Calculated properties

crystal, case, method, remark, result
amorphous SiO2 with 4.1 OH per nm², "reaction C4H11O2Si* + H* → C4H10 + H2O2Si* at a full inhibitor layer of butyltrihydroxysilane (bound by Si(nBu)(OH)3 + H* → SiC4H11O2* + H2O; 2.8 per nm²), 1.45 nm² cell", HSE06-D3(BJ)//r2SCAN+rVV10, r2SCAN+rVV10 missed its lab check on layers' densities and losses; a higher saddle may lie on the way; one patch of a glass that a learned potential made; the slab has a lower form, activation barrier 2.65 eV
wurtzite GaN with Ca on 25% of the cation sites and Hf on 25% of the cation sites, "stress-free, one quasi-random Ga24Ca12Hf12N48 cell, uniform polarization reversal through the layered hexagonal structure", LDA, not checked against measurements, "switching barrier 107.8 meV per formula unit; energy of the reversed state relative to the start, with the dopants left in place -6.5 meV per formula unit; spontaneous polarization (half the charge switched along c) 100.0 μC/cm²"
the aqueous cleavage of the Ge-H bond of GeH(GeH3)2-H (a cluster model of germanium) by HF2⁻, "1 further explicit water, etchant at 1 mol/L, direct path with no adduct", ωB97M-V/SMD//B3LYP-D4, "this method missed its lab check; with so few waters the separated reactants lie too high, so the etchant seems too reactive; ωB97M-V's barriers for Ge and SiGe are far above those from measured etch rates", "Gibbs energy barrier at 25 °C (largest rise from the reactants or any minimum reached first) 134.6 kJ/mol; log10 of the Eyring rate per bond in s⁻¹ (25 °C, 1 mol/L of etchant) -10.8; log10 of the second-order Eyring rate constant per bond in L mol⁻¹ s⁻¹ (25 °C, dilute limit) -10.8"
(2×1)-reconstructed Si(100) carrying one I on every dimer atom, "etch step (*Si)2(*SiI)SiI + I(g) → (*Si)2SiI2 + *SiI• (I• breaking the Si-Si dimer bond), 1.18 nm² surface cell", r2SCAN+rVV10, this method missed its lab check on barriers; a higher saddle may lie on the way; includes the strain of a crowded layer; semilocal DFT tends to lower or remove radicals' barriers; the saddle may be that of another motion; without the halogen atom's spin-orbit coupling, transition-state energy (relative to the separated reactants) 1.07 eV